{"formula": "alpha-Y2Si2O7", "sg": "P-1, #2", "case": "-1% uniaxial strain along [001]", "xc": "PBEsol", "frequency of the lowest Γ-point optical mode (negative values denote imaginary frequencies) [cm-1]": 51.89, "average high-frequency dielectric constant": 3.563, "orientationally averaged refractive index in the long-wavelength limit": 1.888, "lab value": "unstrained Y2Si2O7 (phase not stated): refractive index 1.731 (at 589 nm, least principal value)"}